r²SCAN predicts that Zr6AuBi2 (space group P-62m, #189) has a minimum site-exchange energy of two unlike atoms of 1.14 eV.